First-principles data

crystal  space group  theory  result
KNbS2  P63/mmc  an independent-particle absorption spectrum (r²SCAN+rVV10, shifted to HSE06's gap)  birefringence at 589 nm 1.300; refractive index at 589 nm 4.30; calculated height of the onset of absorption above the band gap 0.29 eV
Li2HgBr4  I-42m  DFT (PBEsol)  density 4.46 g/cm³
PbGe2Br3Cl3  P31m  r²SCAN+rVV10  lowest optical vibration -80 cm⁻¹; highest vibration at Γ, with the longitudinal shift 227 cm⁻¹
CsKSnF4  Pnma  DFT (r2SCAN)  calculated band gap 2.37 eV